DFT results

trigonal C4 Mo1 Si2 Ta1 (P3m1, no. 156) by HSE06 (remark: doubtful: it includes the strain energy of another functional's geometry) -> E<sub>form</sub> 0.1 eV per atom
trigonal F6 H8 N2 Ti1 (P-3m1, no. 164), at 3 GPa by rev-vdW-DF2 -> median photon energy of the optical transitions 10.76 eV
V2Se (P4/nmm) by TPSS -> electronic density of states near the Fermi level (within about 0.2 eV) 0.813 states/eV per atom
monoclinic As2 Bi1 La4 Sb1 (P2/m, no. 10), -2.4% uniaxial strain along [100] by PET-OMAD-S (machine-learned potential) -> strain energy 1.287 meV per atom, uniaxial normal stress (compression negative) -0.507 GPa
tetragonal Ir1 Nd1 Sb1 (I4<sub>1</sub>md, no. 109) by PET-OMat-S (machine-learned potential) -> atomic volume 25 Å³/atom
orthorhombic Ni2 Sb1 Sn1 (Amm2, no. 38) by LDA (remark: doubtful) -> electronic density of states near the Fermi level (within about 0.4 eV) 0.492 states/eV per atom
chalcopyrite ZnSnP2 (I-42d), +2% biaxial strain in the (001) plane by PBEsol -> median photon energy of the optical transitions 3.636 eV, strain energy 5.652 meV per atom, ⟨σ<sub>∥</sub>⟩ (tension positive) 2.040 GPa
Ba2Cu4Sn3Bi (P-4m2), -1% biaxial strain in the (100) plane by PET-MAD-S 1.6 (machine-learned potential) -> atomic volume 24 Å³/atom
Si5C (P2/m), -1.5% biaxial strain in the (001) plane by PET-OMAD-S (machine-learned potential) -> atomic volume 16 Å³/atom
SrYMg4Ir2 (Amm2) by r2SCAN -> mass density 6.063 g/cm3, mean nearest-neighbour (NN) spacing 2.788 Å, lattice parameter along the a axis 8.210 Å, b lattice parameter 4.220 Å, cell length c 10.41 Å, average of the 9 shortest interatomic distances from the Ir site 2.834 Å
tetragonal B1 Ni4 Pb1 (P4/mmm, no. 123) by LDA -> E<sub>form</sub> 0.0 eV per atom
Ag2MnWO6 (R3) by HSE06 -> highest spin magnetic moment among all atomic sites 2.970 μ_B, median photon energy of the optical transitions 5.702 eV
rhombohedral F6 Ga1 Tl1 (R-3, no. 148), +1.5% biaxial strain in the (0001) plane by GLLB-SC -> electron band mass 0.66 m_0
monoclinic Al1 As1 In4 P3 Sb1 (Cm, no. 8), P1 order with 67% unlike pairs by HSE06 -> calculated E<sub>gap</sub> 1.1 eV
tetragonal Mn1 Ni2 Pt1 (P4/mmm, no. 123) by LDA -> orbital magnetic moment μ<sub>L</sub> of the most magnetic species 0.098 μ_B
CSe2 (P42/mnm), at 4.5 GPa by r2SCAN+D3(BJ) (remark: doubtful) -> hole conductivity effective mass (directional harmonic mean) 0.477 m_0
wurtzite-stannite Cu<sub>2</sub>ZnSiSe<sub>4</sub> by rVV10 (remark: doubtful: the gap is so narrow that the bands may be crossed or inverted) -> calculated E<sub>gap</sub> 0.1 eV [measured: band gap 2.2 eV (orthorhombic, wurtzite-derived)]
W6Si3C2N (P2), -0.5% biaxial strain in the (001) plane by HSE06 -> atomic volume 13 Å³/atom
monoclinic Al2 As1 Bi1 H2 Rb2 (Pm, no. 6), -2.4% uniaxial strain along [010], other dimensions held by PBEsol -> calculated E<sub>g</sub>^dir 1.298 eV
rhombohedral N8 Ti3 Y5 (R-3m, no. 166), C2/m order with 50% unlike pairs by PBEsol+DMFT -> calculated E<sub>gap</sub> 0.0 eV
rock-salt TaC (Fm-3m, no. 225), -2.4% biaxial strain in the (111) plane by MS-B86bl -> electronic density of states near the Fermi level (within about 0.2 eV) 0.290 states/eV per atom, avg. Fermi velocity v<sub>F</sub> 10.11 10⁵ m/s, strain energy 27.32 meV per atom, ⟨σ<sub>∥</sub>⟩ (tension positive) -16.89 GPa
trigonal Au2 Sc1 Si2 Y1 (P3m1, no. 156) by PBEsol -> electronic density of states near the Fermi level (within about 0.2 eV) 0.394 states/eV per atom
tetragonal Ca2 Ge1 Si1 Sr2 (P-4m2, no. 115), at 3 GPa by r2SCAN -> calculated E<sub>g</sub>^dir 0.519 eV
tetragonal Al2 Ga1 N5 Tl2 (I-4m2, no. 119) by HSE06 -> calculated E<sub>g</sub>^dir 0.700 eV